We ran DFT-r2SCAN on cubic K$_2$TeCl$_6$ (Fm-3m) (at 2 GPa) and found that its m$_e$* is 0.48 mₑ.
We ran r²SCAN+rVV10 on Mg6SnO7 (R-3m) and found that its m$_e$* is 0.65 mₑ.
We ran DFT-PBEsol on GeSi$_3$O$_8$ (P-4) and found that its m$_e$* is 0.60 mₑ.
When Li$_4$SrSe$_2$Cl$_2$ (P4/mmm) is calculated with DFT-PBEsol, the m$_e$* is 0.73 mₑ.
When SiO$_2$ (P1) (-0.5% biaxial strain in the (001) plane) is calculated with DFT (LDA), the m$_e$* is 2.62 mₑ. As measured, SiO2 (amorphous) has an electron mass of 0.5 m_e (film, tunnelling effective mass, thermally grown thin oxide, Fowler-Nordheim tunnelling).
When wurtzite LiCl is calculated with DFT (LDA), the m$_e$* is 0.51 mₑ.
We ran DFT-r2SCAN on SnGeC$_2$ (Cm) (-0.5% biaxial strain in the (001) plane) and found that its m$_e$* is 0.18 mₑ.
When SnSi3Ge4 (P-4m2) (+1.6% uniaxial strain along [001], other dimensions held) is calculated with DFT-r2SCAN, the m$_e$* is 0.29 mₑ.
When CdZnGe$_2$O$_6$ (R3) (on the lattice of CdZnHf2O6) is calculated with DFT-PBEsol, the m$_e$* is 0.15 mₑ.
When CdSn$_5$S$_6$ (cadmium tin sulfide) (Pm) (-0.75% biaxial strain in the (010) plane) is calculated with DFT-r2SCAN, the m$_e$* is 0.39 mₑ.
When BaSr$_2$P$_2$O$_8$ (R-3m) (+4.5% biaxial strain in the (0001) plane) is calculated with RPBE, the m$_e$* is 0.43 mₑ.
We ran DFT-PBE on SnGeSeS3 (P1) (-1.5% uniaxial strain along [001], other dimensions held) and found that its m$_e$* is 0.31 mₑ.
We ran DFT-r2SCAN on CGeSi$_{14}$ (P-4m2) and found that its m$_e$* is 0.31 mₑ.
We ran DFT-PBE on Pb$_4$SnSe$_5$ (lead tin selenide) (I4/mmm) (+2% biaxial strain in the (001) plane) (remark: doubtful: the gap is so narrow that the bands may be inverted) and found that its m$_e$* is 0.12 mₑ.
We ran optB88-vdW on Mo$_2$TeS$_3$ (Cm) (+3% uniaxial strain along [001]) (remark: doubtful: the k-points may have missed a band edge, or a crossing of bands) and found that its m$_e$* is 0.62 mₑ.
When SnSi$_2$O$_6$ (C2) (on the lattice of TiSi2O6) is calculated with DFT-PBEsol (remark: doubtful), the m$_e$* is 0.59 mₑ.
When Mg$_4$Cd$_4$S$_5$Se$_3$ (R3m) is calculated with DFT-PBE, the m$_e$* is 0.17 mₑ.
When SnZrSe$_4$ (tin zirconium selenide) (I-4) (+2% biaxial strain in the (001) plane) is calculated with DFT-PBE, the m$_e$* is 0.70 mₑ.
When Pb2SbBr (P3m1) (+1.5% biaxial strain in the (0001) plane, other dimensions held) is calculated with DFT-PBE, the m$_e$* is 0.36 mₑ.
We ran DFT-PBEsol on InGaAlP$_3$ (indium gallium aluminum phosphide) (Cm) (remark: doubtful) and found that its m$_e$* is 0.35 mₑ.
When Li3AuH4O4 (Cm) is calculated with DFT-PBEsol, the m$_e$* is 0.71 mₑ.
When YLuTa$_2$O$_8$ (yttrium lutetium tantalum oxide) (P2) is calculated with mBJ, the m$_e$* is 2.60 mₑ.
We ran DFT-PBE on GeSiO$_4$ (P2$_1$) and found that its m$_e$* is 0.57 mₑ.
When LiTaN$_2$ (lithium tantalum nitride) (R-3m) is calculated with DFT-r2SCAN, the m$_e$* is 0.68 mₑ.
We ran r²SCAN+D4 on CsCaH$_3$ (cesium calcium hydride) (Pm-3m) (+2% biaxial strain in the (111) plane, other dimensions held) and found that its m$_e$* is 0.48 mₑ.
When Al4Se3S (P3m1) is calculated with PBE+D3(BJ), the m$_e$* is 0.77 mₑ.
When double perovskite Cs2AgInF6 (Fm-3m) (-3% uniaxial strain along [001]) is calculated with DFT-r2SCAN, the m$_e$* is 0.45 mₑ.
When MgLaAlO4 (I4mm) is calculated with DFT-PBE, the m$_e$* is 0.35 mₑ.
When NaLiClBr (R3m) is calculated with DFT-PBE, the m$_e$* is 0.39 mₑ.
When In$_2$BP$_2$As (Imm2) is calculated with PBEsol+D3 (remark: doubtful: the gap is so narrow that the bands may be inverted), the m$_e$* is 0.29 mₑ.
When GeSi$_3$ (Pmn2$_1$) (+0.75% biaxial strain in the (001) plane) is calculated with GFN1-xTB (tight binding) (remark: doubtful), the m$_e$* is 0.33 mₑ.
We ran DFT-PBE on GaYO$_3$ (gallium yttrium oxide) (R-3c) and found that its m$_e$* is 0.50 mₑ.